First-principles data

Calculations on a sheet of WSeS (space group C2/m) (4 layers) with HSE06@PBE yield an electron affinity of 3.52 eV.